Calculated properties

Task: estimate the RPBE on rescaled r2SCAN geometries result for cleavage along a (111) plane decorated with H interstitials in cubic Rh in Fm$\bar{3}$m (8.0 H per nm² or 1 per 2 primitive cells of the plane, neutral cell, cut between atomic planes 2.19 Å apart) (remark: not checked against measurements).
Answer: change in the work of rigid separation from the pure host value, per hydrogen atom -0.60 eV, critical stress σ$_c$ for rigid cleavage, estimated at the r²SCAN peak-stress opening 25.7 GPa and relative change in cohesive strength vs. the pure crystal (estimated at the r2SCAN peak-stress separation) -13.6 %